Formula & Space group & System & Method & Result \\
\hline
Ca$_2$Rh$_3$Ni intermetallic & R-3m & uniaxially strained by -1% along [1-100] & PET-OMat-S (machine-learned potential) & volume 17 Å³ per atom \\
monoclinic aluminum orthoniobate & - & uniaxially strained by +3% along [010] & GAM & mean electronic relative permittivity 4.155; long-wavelength refractive index (mean over directions) 2.038 \\
elemental sulfur (S) & P3$_2$21 & uniaxially strained by +1.5% along [0001] & HSE06+D3 & mean transverse strain -0.338 % \\
In$_2$S$_3$Sb$_2$Se$_3$ & R3m & under biaxial strain of +1% in the (0001) plane & PET-OMat-S+D3(BJ) (machine-learned potential) & lowest optical phonon at the zone centre (negative if imaginary) 22.76 cm⁻¹ \\